Relaxed structures from a DFT study of interstitial N at the threading edge (a-type) dislocation in AlN (P63mc)

They can include metastable forms and reference structures, such as a clean host or a free molecule. Learned potentials proposed many of the starting structures, and made any amorphous part.

The defect in the perfect supercell (Al336N337, charge +1, net moment 2 μB), relaxed in r2SCAN:
673
Lattice="17.088 -18.8346 0 20.1949 18.8346 0 0 0 9.9566" pbc="T T T"
N 17.514 -17.289 1.492
N 18.622 -14.35 1.899
N 15.479 -14.274 1.894
N 21.747 -14.349 1.88
N 10.86 -11.652 1.885
N 17.083 -11.651 1.895
N 20.201 -11.654 1.883
N 23.303 -11.659 1.88
N 13.951 -11.628 1.886
N 9.315 -8.967 1.881
N 12.417 -8.957 1.882
N 15.531 -8.963 1.886
N 18.642 -8.966 1.884
N 21.75 -8.967 1.881
N 24.855 -8.969 1.88
N 7.767 -6.281 1.877
N 10.872 -6.274 1.879
N 13.98 -6.275 1.881
N 17.088 -6.276 1.881
N 20.195 -6.277 1.881
N 23.301 -6.278 1.88
N 26.407 -6.279 1.88
N 29.513 -6.279 1.881
N 6.221 -3.596 1.874
N 9.324 -3.588 1.876
N 12.43 -3.586 1.878
N 15.536 -3.586 1.879
N 18.642 -3.587 1.879
N 21.747 -3.587 1.88
N 24.853 -3.588 1.881
N 27.958 -3.589 1.882
N 31.065 -3.59 1.885
N 1.603 -0.968 1.864
N 4.68 -0.908 1.87
N 7.779 -0.898 1.873
N 10.881 -0.896 1.876
N 13.985 -0.895 1.877
N 17.089 -0.896 1.878
N 20.194 -0.896 1.879
N 23.298 -0.897 1.88
N 26.402 -0.897 1.882
N 29.506 -0.897 1.886
N 32.61 -0.898 1.895
N 35.718 -0.881 1.899
N 3.194 1.786 1.864
N 6.253 1.798 1.869
N 9.337 1.796 1.874
N 12.435 1.796 1.876
N 15.537 1.796 1.877
N 18.64 1.795 1.878
N 21.744 1.795 1.879
N 24.846 1.795 1.881
N 27.942 1.796 1.883
N 31.024 1.802 1.886
N 34.08 1.802 1.894
N 7.772 4.488 1.877
N 10.878 4.487 1.877
N 13.982 4.486 1.877
N 17.087 4.486 1.877
N 20.192 4.485 1.878
N 23.296 4.485 1.879
N 26.399 4.486 1.881
N 29.499 4.49 1.886
N 32.597 4.497 1.895
N 9.322 7.177 1.878
N 12.428 7.176 1.878
N 15.534 7.176 1.878
N 18.639 7.176 1.878
N 21.744 7.175 1.878
N 24.849 7.175 1.879
N 27.954 7.176 1.882
N 10.873 9.866 1.879
N 13.979 9.866 1.879
N 17.086 9.866 1.879
N 20.192 9.865 1.878
N 23.298 9.863 1.877
N 26.406 9.861 1.878
N 24.859 12.543 1.875
N 15.532 12.554 1.881
N 18.64 12.555 1.88
N 21.746 12.552 1.877
N 17.084 15.238 1.883
N 20.192 15.248 1.88
N 23.317 15.211 1.869
N 16.63 -16.778 2.253
Al 13.942 -15.226 2.486
Al 20.204 -15.247 2.469
Al 21.756 -12.552 2.472
Al 12.407 -12.54 2.479
Al 15.495 -12.485 2.483
Al 18.654 -12.522 2.476
Al 10.866 -9.857 2.473
Al 20.199 -9.855 2.473
Al 23.304 -9.863 2.47
Al 26.409 -9.864 2.469
Al 13.967 -9.838 2.476
Al 17.087 -9.848 2.478
Al 9.321 -7.174 2.469
Al 12.424 -7.164 2.471
Al 15.534 -7.165 2.472
Al 18.642 -7.168 2.472
Al 21.749 -7.171 2.47
Al 24.854 -7.174 2.47
Al 27.959 -7.176 2.47
Al 4.677 -4.508 2.465
Al 7.777 -4.49 2.465
Al 10.878 -4.482 2.467
Al 13.983 -4.48 2.469
Al 17.089 -4.48 2.47
Al 20.194 -4.482 2.47
Al 23.299 -4.484 2.47
Al 26.403 -4.486 2.471
Al 29.508 -4.489 2.472
Al 3.158 -1.856 2.459
Al 6.239 -1.807 2.462
Al 9.334 -1.796 2.465
Al 12.434 -1.792 2.466
Al 15.537 -1.792 2.468
Al 18.641 -1.792 2.468
Al 21.745 -1.793 2.469
Al 24.848 -1.795 2.47
Al 27.95 -1.797 2.473
Al 31.05 -1.803 2.478
Al 34.151 -1.823 2.476
Al 1.813 0.747 2.498
Al 4.74 0.884 2.459
Al 7.798 0.895 2.464
Al 10.888 0.897 2.466
Al 13.987 0.898 2.466
Al 17.089 0.898 2.467
Al 20.192 0.897 2.468
Al 23.293 0.896 2.47
Al 26.392 0.896 2.472
Al 29.481 0.895 2.477
Al 32.538 0.894 2.483
Al 6.226 3.591 2.464
Al 9.329 3.59 2.465
Al 12.432 3.589 2.466
Al 15.536 3.589 2.467
Al 18.639 3.588 2.467
Al 21.743 3.587 2.468
Al 24.845 3.588 2.47
Al 27.946 3.589 2.473
Al 31.042 3.595 2.48
Al 7.772 6.282 2.468
Al 10.877 6.28 2.467
Al 13.982 6.279 2.467
Al 17.086 6.278 2.467
Al 20.191 6.277 2.467
Al 23.296 6.277 2.469
Al 26.4 6.279 2.47
Al 29.502 6.283 2.474
Al 12.427 8.969 2.468
Al 15.532 8.968 2.468
Al 18.639 8.967 2.468
Al 21.745 8.966 2.467
Al 24.851 8.966 2.468
Al 27.958 8.969 2.47
Al 13.977 11.656 2.47
Al 17.085 11.655 2.469
Al 20.192 11.653 2.468
Al 23.302 11.653 2.466
Al 26.413 11.651 2.467
Al 15.525 14.34 2.473
Al 18.639 14.341 2.472
Al 21.75 14.339 2.465
Al 20.198 17.033 2.469
Al 17.026 -14.969 2.615
Al 35.455 0.81 2.615
N 1.551 0.898 4.346
N 13.97 -15.242 4.386
N 20.193 -15.241 4.365
N 21.747 -12.555 4.372
N 12.42 -12.55 4.38
N 15.523 -12.538 4.383
N 18.641 -12.546 4.375
N 10.871 -9.862 4.373
N 13.976 -9.854 4.376
N 17.086 -9.86 4.377
N 20.194 -9.862 4.373
N 23.301 -9.865 4.37
N 26.407 -9.866 4.368
N 9.322 -7.175 4.368
N 12.427 -7.17 4.37
N 15.534 -7.171 4.372
N 18.641 -7.173 4.371
N 21.747 -7.174 4.37
N 24.853 -7.175 4.369
N 27.959 -7.175 4.369
N 4.667 -4.491 4.364
N 7.773 -4.487 4.365
N 10.877 -4.483 4.367
N 13.983 -4.482 4.368
N 17.088 -4.483 4.369
N 20.194 -4.484 4.369
N 23.299 -4.485 4.369
N 26.405 -4.485 4.37
N 29.511 -4.486 4.372
N 3.118 -1.802 4.356
N 6.224 -1.799 4.361
N 9.328 -1.795 4.364
N 12.432 -1.793 4.366
N 15.536 -1.793 4.367
N 18.641 -1.793 4.368
N 21.745 -1.794 4.369
N 24.85 -1.795 4.37
N 27.955 -1.795 4.373
N 31.06 -1.795 4.377
N 34.165 -1.799 4.375
N 4.674 0.891 4.355
N 7.778 0.895 4.363
N 10.881 0.897 4.365
N 13.984 0.898 4.366
N 17.088 0.897 4.367
N 20.192 0.897 4.368
N 23.296 0.896 4.369
N 26.399 0.896 4.372
N 29.5 0.895 4.376
N 32.599 0.897 4.383
N 6.216 3.587 4.364
N 9.323 3.588 4.365
N 12.429 3.589 4.366
N 15.534 3.589 4.366
N 18.639 3.588 4.367
N 21.744 3.588 4.368
N 24.849 3.587 4.37
N 27.953 3.588 4.373
N 31.058 3.589 4.38
N 7.767 6.279 4.368
N 10.874 6.279 4.367
N 13.98 6.279 4.367
N 17.086 6.279 4.367
N 20.192 6.279 4.367
N 23.298 6.278 4.368
N 26.404 6.279 4.37
N 29.509 6.28 4.374
N 12.426 8.969 4.368
N 15.532 8.97 4.368
N 18.639 8.97 4.367
N 21.746 8.969 4.367
N 24.853 8.968 4.368
N 27.96 8.969 4.37
N 13.978 11.659 4.369
N 17.085 11.66 4.369
N 20.193 11.66 4.368
N 23.301 11.658 4.366
N 26.411 11.656 4.367
N 15.529 14.348 4.372
N 21.749 14.349 4.365
N 18.638 14.35 4.372
N 20.188 17.04 4.365
N 17.077 -15.193 4.462
N 35.676 0.878 4.462
Al 1.557 -0.928 4.945
Al 4.676 -0.906 4.95
Al 3.136 1.806 4.945
Al 17.071 -17.032 4.955
Al 15.491 -14.314 5.008
Al 18.669 -14.321 4.994
Al 21.76 -14.345 4.958
Al 10.862 -11.652 4.965
Al 23.307 -11.656 4.959
Al 13.964 -11.639 4.973
Al 17.085 -11.645 4.971
Al 20.202 -11.648 4.966
Al 9.316 -8.966 4.96
Al 12.42 -8.959 4.963
Al 15.531 -8.959 4.965
Al 18.642 -8.961 4.964
Al 21.751 -8.963 4.961
Al 24.856 -8.967 4.958
Al 7.769 -6.281 4.956
Al 10.873 -6.274 4.958
Al 13.98 -6.272 4.96
Al 17.088 -6.273 4.96
Al 20.195 -6.274 4.96
Al 23.301 -6.276 4.959
Al 26.406 -6.279 4.959
Al 29.512 -6.281 4.96
Al 6.222 -3.594 4.953
Al 9.326 -3.588 4.955
Al 12.431 -3.585 4.957
Al 15.536 -3.584 4.958
Al 18.642 -3.585 4.958
Al 21.747 -3.586 4.959
Al 24.851 -3.588 4.96
Al 27.955 -3.59 4.961
Al 31.06 -3.593 4.964
Al 7.779 -0.899 4.953
Al 10.882 -0.896 4.955
Al 13.985 -0.895 4.956
Al 17.089 -0.895 4.957
Al 20.193 -0.896 4.958
Al 23.297 -0.897 4.959
Al 26.4 -0.898 4.961
Al 29.502 -0.899 4.965
Al 32.607 -0.902 4.971
Al 35.717 -0.936 4.994
Al 6.233 1.795 4.954
Al 9.333 1.795 4.955
Al 12.434 1.796 4.955
Al 15.537 1.795 4.956
Al 18.64 1.795 4.957
Al 21.743 1.794 4.958
Al 24.845 1.794 4.96
Al 27.945 1.795 4.964
Al 31.04 1.797 4.973
Al 34.121 1.812 5.009
Al 7.775 4.487 4.955
Al 10.879 4.486 4.955
Al 13.983 4.486 4.956
Al 17.087 4.485 4.956
Al 20.191 4.485 4.957
Al 23.295 4.485 4.958
Al 26.398 4.485 4.961
Al 29.5 4.488 4.966
Al 32.6 4.496 4.972
Al 9.323 7.177 4.957
Al 12.428 7.176 4.957
Al 15.534 7.175 4.957
Al 18.639 7.174 4.957
Al 21.744 7.174 4.957
Al 24.849 7.174 4.958
Al 27.953 7.177 4.961
Al 10.873 9.866 4.958
Al 13.979 9.864 4.958
Al 17.085 9.863 4.958
Al 20.192 9.863 4.957
Al 23.299 9.862 4.956
Al 26.406 9.863 4.958
Al 21.748 12.549 4.956
Al 24.858 12.548 4.956
Al 15.53 12.551 4.96
Al 18.639 12.55 4.959
Al 17.079 15.235 4.966
Al 20.195 15.235 4.958
Al 23.31 15.231 4.954
N 1.561 -0.925 6.827
N 4.669 -0.902 6.847
N 3.135 1.8 6.827
N 17.095 -17.046 6.883
N 15.511 -14.336 6.889
N 18.656 -14.339 6.878
N 21.752 -14.35 6.859
N 10.867 -11.656 6.864
N 13.972 -11.652 6.87
N 17.087 -11.659 6.871
N 20.195 -11.657 6.865
N 23.302 -11.659 6.859
N 9.317 -8.968 6.859
N 12.422 -8.964 6.862
N 15.533 -8.966 6.864
N 18.641 -8.968 6.863
N 21.748 -8.968 6.86
N 24.854 -8.969 6.858
N 7.767 -6.28 6.855
N 10.873 -6.276 6.857
N 13.981 -6.276 6.859
N 17.088 -6.277 6.86
N 20.194 -6.278 6.859
N 23.301 -6.278 6.859
N 26.407 -6.278 6.859
N 29.514 -6.278 6.859
N 6.218 -3.592 6.852
N 9.323 -3.588 6.854
N 12.429 -3.587 6.856
N 15.535 -3.586 6.857
N 18.641 -3.587 6.858
N 21.747 -3.587 6.858
N 24.853 -3.588 6.859
N 27.959 -3.588 6.861
N 31.066 -3.588 6.863
N 7.774 -0.898 6.852
N 10.879 -0.896 6.854
N 13.984 -0.896 6.855
N 17.089 -0.896 6.856
N 20.194 -0.896 6.857
N 23.299 -0.897 6.858
N 26.404 -0.897 6.861
N 29.51 -0.897 6.864
N 32.619 -0.897 6.871
N 35.726 -0.916 6.878
N 6.228 1.795 6.851
N 9.329 1.795 6.853
N 12.432 1.796 6.854
N 15.536 1.795 6.855
N 18.64 1.795 6.856
N 21.745 1.795 6.857
N 24.849 1.794 6.859
N 27.952 1.795 6.863
N 31.055 1.795 6.871
N 34.151 1.805 6.89
N 7.771 4.486 6.855
N 10.877 4.486 6.855
N 13.982 4.486 6.855
N 17.087 4.486 6.856
N 20.192 4.485 6.856
N 23.297 4.485 6.858
N 26.402 4.485 6.86
N 29.506 4.486 6.865
N 32.612 4.489 6.872
N 9.321 7.176 6.857
N 12.428 7.176 6.856
N 15.534 7.176 6.856
N 18.639 7.176 6.856
N 21.745 7.175 6.857
N 24.85 7.175 6.858
N 27.956 7.175 6.86
N 10.873 9.866 6.857
N 13.98 9.866 6.857
N 17.086 9.866 6.857
N 20.192 9.866 6.856
N 23.299 9.864 6.856
N 26.406 9.863 6.857
N 24.856 12.55 6.854
N 15.532 12.556 6.86
N 18.64 12.556 6.859
N 21.747 12.553 6.855
N 17.084 15.245 6.865
N 20.195 15.244 6.859
N 23.307 15.235 6.851
Al 17.085 -15.212 7.419
Al 21.753 -12.552 7.449
Al 23.303 -9.863 7.448
Al 26.409 -9.865 7.447
Al 9.321 -7.174 7.447
Al 12.426 -7.169 7.449
Al 21.748 -7.172 7.449
Al 24.854 -7.174 7.448
Al 27.959 -7.176 7.448
Al 4.67 -4.496 7.441
Al 7.774 -4.488 7.444
Al 10.878 -4.483 7.446
Al 13.983 -4.481 7.447
Al 17.089 -4.481 7.448
Al 20.194 -4.482 7.448
Al 23.299 -4.484 7.448
Al 26.404 -4.485 7.449
Al 3.125 -1.813 7.434
Al 6.228 -1.801 7.44
Al 9.33 -1.795 7.443
Al 12.433 -1.793 7.445
Al 15.537 -1.792 7.446
Al 18.641 -1.792 7.447
Al 21.745 -1.793 7.447
Al 24.849 -1.794 7.449
Al 1.609 0.864 7.368
Al 4.687 0.89 7.434
Al 7.784 0.895 7.441
Al 10.884 0.897 7.443
Al 13.986 0.898 7.445
Al 17.089 0.898 7.446
Al 20.192 0.897 7.446
Al 23.295 0.897 7.448
Al 35.696 0.881 7.419
Al 6.224 3.589 7.444
Al 9.328 3.589 7.444
Al 12.431 3.589 7.444
Al 15.535 3.588 7.445
Al 18.639 3.588 7.446
Al 21.743 3.588 7.447
Al 24.847 3.587 7.449
Al 7.771 6.28 7.446
Al 10.876 6.279 7.445
Al 13.981 6.279 7.445
Al 17.086 6.278 7.446
Al 20.191 6.278 7.446
Al 23.296 6.277 7.447
Al 26.401 6.278 7.449
Al 12.426 8.969 7.446
Al 15.533 8.968 7.446
Al 18.639 8.967 7.446
Al 21.745 8.966 7.446
Al 24.852 8.967 7.446
Al 27.958 8.969 7.448
Al 13.977 11.657 7.448
Al 17.085 11.656 7.448
Al 20.193 11.655 7.446
Al 23.302 11.654 7.445
Al 26.411 11.654 7.445
Al 18.639 14.344 7.449
Al 21.751 14.341 7.444
Al 13.959 -15.236 7.48
Al 20.209 -15.246 7.452
Al 12.415 -12.547 7.458
Al 15.525 -12.534 7.468
Al 18.645 -12.541 7.466
Al 10.868 -9.861 7.451
Al 13.975 -9.853 7.454
Al 17.087 -9.856 7.455
Al 20.197 -9.858 7.452
Al 15.534 -7.169 7.451
Al 18.641 -7.17 7.45
Al 29.509 -4.487 7.45
Al 27.953 -1.796 7.451
Al 31.058 -1.798 7.455
Al 34.163 -1.806 7.466
Al 26.397 0.896 7.45
Al 29.498 0.895 7.455
Al 32.596 0.893 7.468
Al 27.95 3.588 7.452
Al 31.053 3.591 7.458
Al 29.506 6.281 7.453
Al 15.527 14.344 7.452
Al 20.199 17.028 7.452
N 1.643 0.845 9.236
N 17.083 -15.242 9.329
N 21.747 -12.558 9.349
N 23.3 -9.866 9.348
N 26.407 -9.865 9.346
N 9.322 -7.176 9.346
N 12.427 -7.171 9.348
N 15.534 -7.172 9.35
N 18.641 -7.174 9.35
N 21.747 -7.175 9.348
N 24.853 -7.176 9.348
N 27.96 -7.175 9.348
N 4.671 -4.496 9.34
N 7.774 -4.489 9.343
N 10.878 -4.484 9.345
N 13.983 -4.483 9.346
N 17.089 -4.483 9.347
N 20.194 -4.484 9.347
N 23.299 -4.485 9.348
N 26.405 -4.485 9.348
N 3.131 -1.816 9.333
N 6.229 -1.802 9.339
N 9.33 -1.796 9.342
N 12.433 -1.794 9.344
N 15.537 -1.793 9.345
N 18.641 -1.794 9.346
N 21.746 -1.794 9.347
N 24.851 -1.795 9.348
N 4.692 0.888 9.333
N 7.784 0.894 9.339
N 10.883 0.897 9.342
N 13.985 0.897 9.344
N 17.088 0.897 9.345
N 20.192 0.897 9.346
N 23.296 0.896 9.347
N 26.4 0.896 9.349
N 35.721 0.898 9.329
N 6.217 3.587 9.344
N 9.324 3.588 9.344
N 12.429 3.589 9.344
N 15.535 3.589 9.345
N 18.64 3.588 9.345
N 21.744 3.588 9.346
N 24.849 3.587 9.348
N 7.767 6.279 9.346
N 10.874 6.279 9.345
N 13.98 6.28 9.345
N 17.086 6.279 9.345
N 20.192 6.279 9.345
N 23.298 6.278 9.346
N 26.404 6.278 9.348
N 12.426 8.97 9.346
N 15.533 8.97 9.346
N 18.639 8.97 9.346
N 21.746 8.969 9.345
N 24.853 8.968 9.346
N 27.961 8.968 9.348
N 13.978 11.66 9.348
N 17.086 11.661 9.348
N 20.193 11.659 9.346
N 23.301 11.658 9.345
N 26.412 11.655 9.344
N 21.749 14.348 9.345
N 18.641 14.352 9.349
N 20.193 -15.255 9.357
N 13.973 -15.244 9.378
N 12.421 -12.553 9.357
N 18.638 -12.559 9.367
N 15.529 -12.548 9.363
N 10.872 -9.863 9.351
N 13.977 -9.858 9.352
N 17.086 -9.863 9.355
N 20.193 -9.865 9.351
N 29.512 -4.485 9.35
N 27.956 -1.795 9.351
N 31.063 -1.794 9.355
N 34.175 -1.79 9.367
N 29.504 0.895 9.353
N 32.61 0.896 9.363
N 27.954 3.588 9.351
N 31.06 3.589 9.358
N 29.51 6.279 9.352
N 15.531 14.351 9.351
N 20.2 17.047 9.357
Al 17.155 -17.081 9.586
Al 18.638 -14.354 9.941
Al 15.524 -14.339 9.944
Al 21.757 -14.349 9.937
Al 10.863 -11.653 9.943
Al 20.2 -11.654 9.94
Al 23.306 -11.657 9.937
Al 13.967 -11.645 9.943
Al 17.085 -11.649 9.948
Al 9.316 -8.967 9.938
Al 12.421 -8.96 9.94
Al 15.531 -8.961 9.942
Al 18.642 -8.963 9.941
Al 21.75 -8.965 9.938
Al 24.856 -8.968 9.937
Al 7.769 -6.282 9.934
Al 10.874 -6.275 9.936
Al 13.981 -6.273 9.938
Al 17.088 -6.274 9.938
Al 20.195 -6.275 9.938
Al 23.301 -6.277 9.937
Al 26.406 -6.279 9.937
Al 29.512 -6.28 9.938
Al 6.224 -3.597 9.93
Al 9.327 -3.589 9.933
Al 12.431 -3.585 9.935
Al 15.536 -3.585 9.936
Al 18.642 -3.585 9.936
Al 21.747 -3.586 9.937
Al 24.851 -3.588 9.938
Al 27.956 -3.589 9.939
Al 31.062 -3.592 9.941
Al 1.585 -0.924 9.907
Al 4.683 -0.909 9.921
Al 7.782 -0.9 9.929
Al 10.883 -0.896 9.932
Al 13.986 -0.895 9.934
Al 17.089 -0.895 9.935
Al 20.193 -0.896 9.936
Al 23.297 -0.897 9.937
Al 26.4 -0.898 9.939
Al 29.504 -0.899 9.942
Al 32.609 -0.9 9.948
Al 35.729 -0.892 9.942
Al 3.146 1.779 9.907
Al 6.241 1.793 9.926
Al 9.336 1.795 9.931
Al 12.435 1.796 9.933
Al 15.537 1.795 9.934
Al 18.64 1.795 9.935
Al 21.743 1.794 9.936
Al 24.846 1.794 9.938
Al 27.947 1.794 9.941
Al 31.047 1.797 9.944
Al 34.159 1.795 9.944
Al 7.775 4.487 9.934
Al 10.879 4.487 9.934
Al 13.983 4.486 9.934
Al 17.087 4.485 9.934
Al 20.191 4.485 9.935
Al 23.295 4.484 9.936
Al 26.398 4.485 9.939
Al 29.501 4.488 9.943
Al 9.323 7.177 9.935
Al 12.429 7.176 9.935
Al 15.534 7.175 9.935
Al 18.639 7.174 9.935
Al 21.744 7.174 9.935
Al 24.849 7.174 9.936
Al 27.954 7.176 9.939
Al 10.873 9.866 9.936
Al 13.979 9.865 9.936
Al 17.086 9.864 9.936
Al 20.192 9.863 9.935
Al 23.299 9.862 9.935
Al 26.406 9.862 9.936
Al 21.748 12.549 9.934
Al 24.86 12.545 9.932
Al 15.531 12.553 9.938
Al 18.64 12.552 9.936
Al 17.084 15.239 9.94
Al 20.196 15.239 9.937
Al 23.315 15.225 9.926
Al 32.603 4.494 9.953
